{"compound": "NbSi3C4", "space_group": "P3m1", "system": "N substituting for C (site 2 of 4), 1 out of 16", "method": "GGA-PBEsol", "density of states within about 0.4 eV of the Fermi level [states/eV per atom]": 0.252}
{"compound": "AgCuAu2Sn2", "space_group": "Immm", "system": "(100)-oriented surface, 8.1 Å slab", "method": "PW91", "work function [eV]": 4.23}
{"compound": "WC", "space_group": "P63/mmc", "method": "GGA-PBE", "formation energy [eV/atom]": 0.00, "measured": "WC (hexagonal, P-6m2): formation enthalpy = -0.197 eV/atom (298 K, error above 10%)"}
{"compound": "Ta2NbW3C5", "space_group": "P1", "method": "optB88-vdW", "formation energy [eV/atom]": -0.33}